Within r2SCAN+rVV10, α-In2Se3-structured In2S3 bilayer, back to back with the fourfold sides outermost, AbBcA BaCcB → AbBcA CbAaC sliding (under a vertical pressure of 4 GPa, sites lettered from the bottom, anions in capitals) (remark: not checked against measurements; a layer's own planes slip at some shifts, so it may keep its form only by symmetry) is found to have a lattice constant (fixed at the lone layer's) of 3.868 Å, a change in the electrostatic potential step (vacuum above minus below) of -11.7 mV and a switchable 2D polarization (half the magnitude of the change in the vertical dipole per area) of 0.052 pC/m.
An O atom (neighbours Ga at 1.85 Å (which has 4 O), Ga at 1.93 Å (5 O), Ga at 1.93 Å (5 O); 3.09 Å from the defect) at an O vacancy (charge 0; the missing O was bonded to 3 Ga; nearest metals Ga at 1.6 Å, Ga at 1.7 Å, Ga at 2.3 Å, Ga at 2.9 Å and Ga at 3.1 Å) in amorphous In-Ga oxide (In:Ga = 1:2) was studied in r2SCAN with half a core hole (remark: such values missed their lab check; a learned potential made the glass), where its shift of the onset of the O K-edge absorption (relative to the same atom without the defect) equals -0.63 eV and its shift of the centroid of the O K-edge absorption (relative to the same atom without the defect) equals 0.10 eV.
Within r2SCAN with HSE06 band edges + a polaron self-interaction correction, Cu on Mg's site in MgZn7Se8 (space group F-43m) (an ordered alloy) (remark: such peaks were too low in GaN; this method missed its lab check on levels) is found to have an emission peak if radiative (electron capture at charge 0) of 1.03 eV.
Within HSE06 ΔSCF on r2SCAN+rVV10 geometries, a Ga atom (in CH3Ga; bonded to C, and to 4 O of the surface) of the adsorbed product of the step O-H* + O-GaMe2* → (O)2GaMe* + CH4 (earlier: GaMe3 binds at O-H and loses Me as CH4) on rutile SnO2(110) hydroxylated to 4.7 terminal OH and 4.7 bridging OH per nm² (coverage 0.78 per nm²) (remark: not checked against measurements; the product may have lower forms) is found to have a core-level Ga 2p3/2 binding-energy shift (relative to Ga bonded to 3 C in gaseous GaMe3) of 0.10 eV.
The ligand transfer F* + BCl3 → Cl* + BFCl2, which hands Cl to a top La atom (originally bonded to 9 F; already with 1 Cl in place of as many F) on LaF3(0001) (1.33 nm² cell) was studied in transition-state theory on HSE06-D3(BJ)//r2SCAN+rVV10 (remark: r2SCAN+rVV10 missed its lab check on barriers; a lower path may exist; other bonds change too), where its log10 of the rate constant of crossing the barrier in s⁻¹ (from the adsorbed state, 150 °C) equals 6.0, its log10 of the rate constant of crossing the barrier in s⁻¹ (from the adsorbed state, 250 °C) equals 7.3 and its log10 of the rate constant of crossing the barrier in s⁻¹ (from the adsorbed state, 350 °C) equals 8.2.
An In atom (neighbours O at 2.11, 2.16, 2.17, 2.19, 2.22 and 2.25 Å; nearest metal In at 3.17 Å) in non-crystalline In-Zn oxide of metal composition In:Zn = 2:1 (defect-free, quenched sample 7) was studied in r2SCAN ΔSCF (remark: not checked against measurements; a learned potential made the glass), where its core-level In 3d binding-energy shift (relative to its element's mean in the defect-free film) equals -0.32 eV.
A C atom (bonded to H and 2 C, and to 2 W of the surface) of intact adsorbed RuCp2 on uncovered (110) face of tungsten (coverage 0.88 per nm²) was studied in RPBE ΔSCF on r2SCAN+rVV10 geometries (remark: not checked against measurements; partly dissociated, with a bond stretched by over 18%), where its core-level C 1s binding-energy shift (relative to C bonded to H, 2 C and Ru in gaseous RuCp2, after adding the adsorbate-free surface's work function) equals -0.88 eV.
Within DD-r2SCAN, Fe on Zr's site in monoclinic ZrO2 (space group P21/c) (net spin 6 μB at charge +2 and 5 μB at charge +1) (remark: such values missed their lab check) is found to have an effective phonon energy (charge +2, along the +2/+1 configuration coordinate) of 35 meV, a relaxation energy (charge +1, from the geometry of charge +2) of 1.28 eV, a Huang Rhys factor (charge +1, from the geometry of charge +2) of 29, an effective phonon energy (charge +1, along the +2/+1 configuration coordinate) of 39 meV and an emission width at 0 K (electron capture at charge +2) of 0.57 eV.
a BaTiO3-based perovskite alloy with 2 Na on the Ba sublattice and 2 Ta on the Ti sublattice per 8 formula units (one quasi-random cell, stress-free, space group Cm) was studied in HSE06 on r2SCAN+rVV10 geometries (remark: not checked against measurements), where its calculated band gap equals 3.7 eV.
An O atom (neighbours Ga at 1.92 Å (which has 4 O), Ga at 2.02 Å (4 O), In at 2.32 Å (6 O), In at 2.41 Å (7 O); 2.63 Å from the defect) at an O vacancy with one H 4.4 Å away (charge +1; as H on metal; the missing O was bonded to 1 In and 2 Ga; the metals nearest to the vacant site are Ga at 2.1 Å, Ga at 2.5 Å, In at 2.7 Å, In at 3.1 Å and Ga at 3.2 Å) in non-crystalline In-Ga oxide of metal composition In:Ga = 2:1 was studied in LAK ΔSCF on r2SCAN geometries (remark: not checked against measurements; a learned potential made the glass; without the cell's charged background, about 0.2 eV higher per unit of positive charge), where its core-level O 1s binding-energy shift (relative to its element's mean in the defect-free film) equals 0.16 eV.
Within r²SCAN, Zr diffusing by the vacancy mechanism in AlIr (space group Pm-3m) (on Al's site, paired with a vacancy of Al) (remark: not checked against measurements; the ideal crystal is unstable in this method) is found to have a solute-vacancy binding energy (positive if they attract) of 0.20 eV.
An ordered monolayer of the thiol C12H26S (R-SH → RS* + ½ H2, R = dodecyl) on clean Cu(110) single-crystal surface (5.58 molecules per nm², 1 per cell) was studied in r2SCAN+rVV10 on rev-vdW-DF2 geometries (remark: not checked against measurements; without the metal adatoms that real thiolates bind; a thicker slab binds a little more weakly), where its reaction energy per molecule (from the uncoated surface and the gas, negative if favourable) equals -2.65 eV.
the reaction CoCl2* → CoCl* + Cl* on Si-terminated CoSi2(111) precovered with 9.0 Cl per nm² (1.12 nm² cell) was studied in rev-vdW-DF2 (remark: this method puts whole depositions too far uphill; the surface itself rearranges; the layer rearranges into a higher form than its reference, and a lower one may exist; an adsorbed state may be short-lived; may include a further rebuilding of the surface), where its reaction energy (each species adsorbed separately) equals 0.00 eV.
A N substitutional on O complexed with a Zn substitutional on In (N_O–Zn_In) in bixbyite In2O3 (charge +3, spin 1/2, on the In site with 6 O at a mean 2.19 Å, about C1 symmetry, nucleus: In with 6 O at 2.10 to 2.24 Å, 3.03 Å from the atom with the most spin) was studied in r2SCAN on HSE06 geometries (remark: the isotropic part lacks core polarization), where its isotropic ¹¹⁵In hyperfine coupling a equals 131 MHz and its axial ¹¹⁵In hyperfine coupling b (A∥ = a + 2b) equals 6.74 MHz.
Within HISS, interstitial H near the interface of Al2O3 on In-terminated InP(001) (0.5 Å into the amorphous Al2O3 from interface 2, the lower cation-terminated (001) face of InP against Al2O3, bonded to 1 O at charge +1, Fermi level at the VBM of InP, against H2 molecules) (remark: one site in one model; includes a wider rearrangement of the stack; not checked against measurements) is found to have a formation energy (charge +1) of -2.08 eV.
Within RPBE//rev-vdW-DF2, the reaction 2 MoH2Cp2(g) + 15/16 (CH3)2NNH2(g) → Mo2N(s) + 67/16 CpH(g) + 15/16 CH4(g) + 7/8 NH3(g) (remark: this method missed its lab check, putting depositions too far uphill) is found to have an electronic reaction energy of -2.32 eV, a reaction free energy with each gas at 1 bar (200 °C) of -4.76 eV, a reaction free energy with each gas at 1 bar (300 °C) of -5.27 eV and a reaction free energy with each gas at 1 bar (400 °C) of -5.77 eV.
HF attack on cluster-modeled low-k organosilicate (Si(OH)3-CH3) in water with Si-C bond rupture (1 further explicit water, etchant at 1 mol/L, an alternative to the lowest path found, dissociative path) was studied in LC-ωPBE-D3(BJ)/SMD//B3LYP-D4 (remark: this method missed its lab check; rough, as a constrained structure stands in for a saddle), where its Gibbs energy barrier at 25 °C (largest rise from the reactants or any minimum reached first) equals 187.6 kJ/mol.
Within HSE06 on r2SCAN geometries, a Ga atom (neighbours O at 1.84, 1.87 and 1.93 Å; H at 1.58 Å; nearest metal In at 3.05 Å; 1.58 Å from the defect) at an O vacancy holding one H (charge +1; as H on metal; the missing O was bonded to 1 In, 2 Ga and 1 Zn; nearest metals Ga at 1.8 Å, In at 2.3 Å, Ga at 2.8 Å, Zn at 2.9 Å and Zn at 3.2 Å) in amorphous phase of In-Ga-Zn-O with 1:4:1 cation stoichiometry (remark: such values missed their lab check; a learned potential made the glass) is found to have a quadrupole coupling C_Q of ⁷¹Ga of -17.7 MHz and a field-gradient asymmetry η of 0.89.
The Ar interstitial (Ar_i) in rhombohedral Sb2Te3 was studied in DD-RSH-CAM (remark: a lower state may be missing; this method missed its lab check), where its only stable charge equals 0.00 e.
antipolar Pbca-HfO2 with 3.12% of the host cations replaced by strontium and 6.25% by tantalum (stress-free, one quasi-random Hf29Ta2SrO64 cell) was studied in LDA (remark: not checked against measurements), where its energy relative to the polar Pca21 phase equals -18.9 meV per formula unit.
an isolated Mg adatom at the A-type step (square microfacet) of Ir(111) was studied in r2SCAN+rVV10, where its energy at the step's foot relative to the terrace equals -1.141 eV.
Within r2SCAN molecular dynamics, one impact of a neutral 25 eV Cl atom on (2×1)-reconstructed silicon (100) surface with one chlorine atom bonded to each dimer atom (incident along the normal, on a line that passes 1.91 Å from Si 1.2 Å below the top and 0.14 Å from Si 2.5 Å below the top, slab at 0 K, depths below the host's highest atom, negative above it) (remark: one trajectory, not a mean) is found to have a kinetic energy of the slab (at 33.3 fs) of 0.21 eV, a kinetic energy of the slab (at 38.6 fs) of 0.27 eV, a kinetic energy of the slab (at 51.7 fs) of 7.80 eV, a kinetic energy of the slab (at 90.5 fs) of 11.94 eV, a kinetic energy of the slab (at 257.4 fs) of 5.79 eV and a kinetic energy of the slab (at 383.4 fs) of 4.67 eV.
C (space group P63/mmc) (graphitic structure, in shear on (10-10) along [-12-10], other stresses relaxed) was studied in r2SCAN+rVV10 (remark: past the first instability in r2SCAN+rVV10), where its stiffness of the softest long-wavelength acoustic wave (at 1.4% shear strain) equals -2.0 GPa, its stiffness of the softest long-wavelength acoustic wave (at 3.5% shear strain) equals -11.8 GPa, its stiffness of the softest long-wavelength acoustic wave (at 7% shear strain) equals -28.2 GPa, its stiffness of the softest long-wavelength acoustic wave (at 14% shear strain) equals -59.8 GPa, its stiffness of the softest long-wavelength acoustic wave (at 21% shear strain) equals -87.8 GPa and its stiffness of the softest long-wavelength acoustic wave (at 28% shear strain) equals -105.0 GPa.
The Cu interstitial (Cu_i) in ordered Mg0.5Zn0.5Se (space group P-4m2) (an ordered alloy, in the growth that favours it most, with chemical potentials relative to the elements of 0 eV for Cu) was studied in r2SCAN+rVV10 with HSE06 band edges (remark: a lower state may be missing; not checked against measurements), where its formation energy with Fermi level at valence band top (charge +1) equals -0.44 eV, its formation energy with Fermi level at valence band top (charge -1) equals 5.44 eV and its formation energy with Fermi level in mid gap equals 1.03 eV.
the reaction Al(CH3)(Cp)* → Al(CH3)* + (Cp)* on Al/Cu-terminated η2-CuAl(001) (axes b < c < a) was studied in RPBE//rev-vdW-DF2 (remark: the saddle has no imaginary mode on a rigid slab), where its activation barrier from the adsorbed reactant equals 0.08 eV.
An O atom (bonded to 2 In, 1 Ga and 1 Zn; 3.21 Å from the defect) at interstitial H (charge -1; as H on metal; nearest metals In at 1.7 Å, In at 3.0 Å, Ga at 3.1 Å, Ga at 3.3 Å and Ga at 3.6 Å) in amorphous phase of In-Ga-Zn-O with 2:3:1 cation stoichiometry was studied in r²SCAN (remark: not checked against measurements; a learned potential made the glass; usually not the lowest form at this charge; without the cell's charged background, about 0.2 eV higher per unit of positive charge; with the core hole its sign may differ), where its initial-state O 1s binding-energy shift (relative to its element's mean in the defect-free film) equals 0.20 eV and its initial-state O 1s binding-energy shift (relative to the same atom without the defect) equals -0.14 eV.
A C atom (in a molecule with no bond to the surface; bonded to 3 H and Si; one of 2 alike) of intact adsorbed SiMe2(NMe2)2 on Ru(0001) with 1 ML of H in fcc sites (coverage 0.99 per nm²) was studied in r2SCAN+rVV10 (remark: at best metastable, as a reacted form is lower), where its bond length C-H equals 1.09 Å, its bond length C-Si equals 1.88 Å and its height above the adsorbate-free surface's top heavy atom equals 6.0 Å.
Within r²SCAN, an O atom (bonded to 3 Ga; 2.86 Å from the defect) at interstitial H (charge -1; as a hydroxyl; nearest metals Ga at 2.3 Å, Zn at 2.6 Å, In at 2.7 Å, Ga at 2.8 Å and In at 2.8 Å) in amorphous In-Ga-Zn oxide (In:Ga:Zn = 3:1:2) (remark: not checked against measurements; a learned potential made the glass; it may ionize in a larger cell; metals trap two of the electrons, and in HSE06 such forms are almost never as stable as charge +1; without the cell's charged background, about 0.2 eV higher per unit of positive charge; with the core hole its sign may differ) is found to have an initial-state O 1s binding-energy shift (relative to its element's mean in the defect-free film) of 0.80 eV and an initial-state O 1s binding-energy shift (relative to the same atom without the defect) of -0.13 eV.
Within r2SCAN+rVV10//rev-vdW-DF2, SiCl4 adsorbed on Ru/Si-terminated CsCl-type RuSi(110) precovered with 2.1 tmm per nm² (0.97 nm² cell, tmm: trimethylenemethane) (remark: the same calculation in rev-vdW-DF2 missed its lab check on clean surfaces) is found to have an adsorption energy (negative if bound) of -0.49 eV and a change in adsorption energy from the clean surface (positive if weaker) of 0.03 eV.
Within LAK on r2SCAN geometries, a Zn atom (bonded to 3 O at 1.86 to 1.90 Å) in amorphous Ga-Zn oxide (Ga:Zn = 2:1) (defect-free, quenched sample 8) (remark: such values missed their lab check; a learned potential made the glass) is found to have a quadrupole coupling C_Q of ⁶⁷Zn of 59.0 MHz.
An O atom (bonded to C, and to Si of the surface; O-C 1.34 Å, O-surface Si 1.65 Å) of intact adsorbed dicobalt hexacarbonyl tert-butylacetylene on β-Si3N4 (0001) surface without adsorbates (coverage 0.67 per nm²) was studied in r2SCAN+rVV10 (remark: the surface is metastable, as it has a lower form; partly dissociated, with a bond stretched by over 18%; at best metastable, as a reacted form is lower; a bond of the surface opens), where its height above the adsorbate-free surface's top heavy atom equals 0.9 Å.
C on B's site next to a vacancy of B in BN (space group F-43m) (charge -1, spin 1/2, about Cs symmetry, nucleus: B with 4 N at 1.51 to 1.59 Å, 1.51 Å from the atom with the most spin) was studied in PBEsol on HSE06 geometries, where its isotropic ¹¹B hyperfine coupling a equals -11.5 MHz, its axial ¹¹B hyperfine coupling b (A∥ = a + 2b) equals 1.88 MHz, its quadrupole coupling eQVzz/h of ¹¹B equals 0.52 MHz and its net spin on the atom (in its Voronoi cell) equals -0.002 electrons.